Calculated properties

DFT-LDA predicts that AlCu2Mo (P2/m, #10) has a density of states within about 0.2 eV of the Fermi energy of 0.494 states/eV per atom and a mean magnitude of the group velocity on the Fermi surface of 3.679 10⁵ m/s.
TM predicts that MnP (Cmcm, #63) (remark: doubtful: the cell isn't fully relaxed) has a density of states within about 0.2 eV of the Fermi energy of 0.721 states/eV per atom and a mean magnitude of the group velocity on the Fermi surface of 2.215 10⁵ m/s.
HSE03 predicts that AlPdTa (I4mm, #107) has a density of states within about 0.2 eV of the Fermi energy of 0.314 states/eV per atom and a mean magnitude of the group velocity on the Fermi surface of 5.097 10⁵ m/s.
PBEsol+U gives MnOZr3 (Pm-3m, #221) a density of states within about 0.2 eV of the Fermi energy of 0.960 states/eV per atom, a spin polarization near the Fermi level of -33.99 % and a largest on-site spin moment of 4.285 μB.
r2SCAN+D3(BJ)+SOC gives Al5As3N2 (Cm, #8) a density of states within about 0.2 eV of the Fermi energy of 0.020 states/eV per atom.
WC gives Ti6AlSi (P-6m2) a density of states within about 0.2 eV of the Fermi energy of 0.785 states/eV per atom.
r2SCAN meta-GGA predicts that orthorhombic CuO2Sr (shear strain of +2.4% between the [010] and [001] directions) has a density of states within about 0.2 eV of the Fermi energy of 0.168 states/eV per atom, an energy relative to the unstrained structure of 2.012 meV atom⁻¹ and a shearing stress of 1.883 GPa.
DFT-LDA gives N2Zr3 (R-3m, #166) (under uniaxial strain of -1.2% in the [1-100] direction) a density of states within about 0.2 eV of the Fermi energy of 0.502 states/eV per atom.
DFT-LDA gives Ni3Sn4 (C2/m, #12) (under 5 GPa pressure) a density of states within about 0.2 eV of the Fermi energy of 0.380 states/eV per atom.
WC predicts that AlCu5 (F-43m, #216) has a density of states within about 0.2 eV of the Fermi energy of 0.435 states/eV per atom.
GGA-PBEsol predicts that AlGaNi4Sn2 (Pmmm, #47) has a density of states within about 0.2 eV of the Fermi energy of 0.310 states/eV per atom, a Voigt–Reuss–Hill shear modulus of 41.48 GPa, a Hill-averaged Young's modulus of 113.8 GPa, a Voigt-Reuss-Hill Poisson ratio ν_VRH of 0.372, a polycrystalline P-wave velocity of 4.839 km s⁻¹ and a transverse wave speed c_T in a polycrystalline solid of 2.188 km s⁻¹.
rVV10 predicts that Ga4SeTe5 (R-3m, #166) has a density of states within about 0.2 eV of the Fermi energy of 0.451 states/eV per atom.
OFR2 gives Ag8HfSc (P4/m, #83) a density of states within about 0.2 eV of the Fermi energy of 0.233 states/eV per atom.
r2SCAN+SOC predicts that GaInZr4 (C2/m, #12) has a density of states within about 0.2 eV of the Fermi energy of 0.644 states/eV per atom.
rVV10 gives Ag3Al5 (Fmm2) (remark: doubtful) a density of states within about 0.2 eV of the Fermi energy of 0.356 states/eV per atom.
DFT-LDA gives Ag4Al3 (Immm, #71) (+2% (001) biaxial strain, out-of-plane dimension fixed) a density of states within about 0.2 eV of the Fermi energy of 0.282 states/eV per atom.
GGA-PBEsol gives Hg4S3Se (I4/mmm, #139) (using the Cd4S3Se cell parameters) a density of states within about 0.2 eV of the Fermi energy of 0.452 states/eV per atom.
GGA-PBEsol predicts that AlMoRh6 (P4/mmm, #123) has a density of states within about 0.2 eV of the Fermi energy of 0.651 states/eV per atom, a Voigt–Reuss–Hill shear modulus of 147.8 GPa, a Hill-averaged Young's modulus of 375.8 GPa, an elastic modulus C11 of 506.2 GPa, an elastic modulus C12 of 107.2 GPa and an elastic modulus C13 of 203.9 GPa.
HSE06 hybrid DFT predicts that Rh5Ta3 (Cmmm, #65) (-1.6% biaxial strain parallel to (001)) has a density of states within about 0.2 eV of the Fermi energy of 0.473 states/eV per atom, an energy relative to the unstrained structure of 7.628 meV atom⁻¹ and an average in-plane stress (tensile positive) of -5.185 GPa.
DFT-LDA gives Ge3Sn5 (R3m, #160) a density of states within about 0.2 eV of the Fermi energy of 0.155 states/eV per atom.
rev-vdW-DF2 gives CSiTa2 (P6_3/mmc, #194) a density of states within about 0.2 eV of the Fermi energy of 0.322 states/eV per atom.
GGA-PBEsol predicts that CaSi2 (P6/mmm, #191) (using the BaSi2 cell parameters) has a density of states within about 0.2 eV of the Fermi energy of 0.543 states/eV per atom.
HSE06 hybrid DFT predicts that HfTa2 (P6/mmm) has a density of states within about 0.2 eV of the Fermi energy of 0.662 states/eV per atom and a mean magnitude of the group velocity on the Fermi surface of 4.891 10⁵ m/s.
OFR2 predicts that NbRe2V (Fm-3m, #225) has a density of states within about 0.2 eV of the Fermi energy of 0.360 states/eV per atom and a mean magnitude of the group velocity on the Fermi surface of 4.056 10⁵ m/s.